Formula  Space group  System  Functional  Result
tetragonal CaPtZn2  P4/mmm  -  MACE-MPA-0 (machine-learned potential)  lowest optical phonon at the zone centre (negative if imaginary) -55.39 cm⁻¹
rhombohedral Ti2W3  R-3m  -  DFT-PBEsol  lowest optical phonon at the zone centre (negative if imaginary) 148.1 cm⁻¹
rhombohedral CaAu4P2  R-3m  -  DFT-PBEsol  lowest optical phonon at the zone centre (negative if imaginary) -62.78 cm⁻¹
orthorhombic InHfF5  Imm2  on the lattice of InTiF5  DFT-r2SCAN  lowest optical phonon at the zone centre (negative if imaginary) -86.39 cm⁻¹; mean electronic relative permittivity 2.612; long-wavelength refractive index (mean over directions) 1.616
tetragonal MoCo  P4/mmm  +2% biaxial strain in the (001) plane  DFT-PBEsol  lowest optical phonon at the zone centre (negative if imaginary) 174.1 cm⁻¹
trigonal KNaTiF6  P312  +3% biaxial strain in the (10-10) plane, other dimensions held  DFT-PBEsol  lowest optical phonon at the zone centre (negative if imaginary) 69.19 cm⁻¹; mean electronic relative permittivity 1.971; long-wavelength refractive index (mean over directions) 1.404
orthorhombic SrPbHf2O6  Imm2  +2% uniaxial strain along [001], other dimensions held  DFT-r2SCAN  lowest optical phonon at the zone centre (negative if imaginary) 37.13 cm⁻¹; mean electronic relative permittivity 4.869; long-wavelength refractive index (mean over directions) 2.207
hexagonal ZrCuIn  P63mc  on the lattice of ZrAuIn  HSE12s  lowest optical phonon at the zone centre (negative if imaginary) 86.74 cm⁻¹
Ba2AuBi  Fm-3m  -  HISS+SOC  lowest optical phonon at the zone centre (negative if imaginary) 35.96 cm⁻¹
Ta3Mo3Pt2  R32  -  SevenNet-l3i5 (machine-learned potential)  lowest optical phonon at the zone centre (negative if imaginary) 75.54 cm⁻¹
tetragonal MgTi2Cr  P4/mmm  -  N12  lowest optical phonon at the zone centre (negative if imaginary) 105.3 cm⁻¹
orthorhombic Ag2GeSSe2  Cmc21  -  DFT-PBEsol  lowest optical phonon at the zone centre (negative if imaginary) 26.63 cm⁻¹